Simulation summary

[DFT (PBEsol)] interstitial B at the Σ5 (310)[001] symmetric tilt grain boundary in CsCl-type RuAl, one solute atom per 0.84 nm² (remark: not checked against measurements): most negative segregation energy from an interstitial site in bulk RuAl (negative if segregation is favoured) = -1.39 eV
[r2SCAN meta-GGA] interstitial H at the metastable form of the coincidence interface of RuAl(110) with O-terminated α-quartz SiO2(0001), most stable interstitial site, 1.26 nm² per solute atom, 10:6 coincidence of surface unit cells, 0° in-plane rotation, strain in SiO₂ of 1.1% and -1% (remark: not checked against measurements; an idealized interface, with no sites tried inside the SiO2; the partner has distorted; the clean interface may be only metastable; may not be fully relaxed; the host has moments that may be an artifact; the interface was relaxed in a higher electronic state): segregation energy referenced to an interstitial site in bulk RuAl (negative values favor segregation) = -1.17 eV
[r2SCAN meta-GGA] carbon interstitial at the coincident-site interface joining RuAl(110) to the Si-terminated 3C-SiC(111) face, A = 1.64 nm² per solute, coincidence lattice of 13:20 surface meshes, azimuthal rotation 16.1°, SiC strained by 0.8% and -1.3% (remark: not checked against measurements; an idealized interface, with no sites tried inside the SiC; the host has moments that may be an artifact): most negative segregation energy from an interstitial site in bulk RuAl (negative if segregation is favoured) = -0.17 eV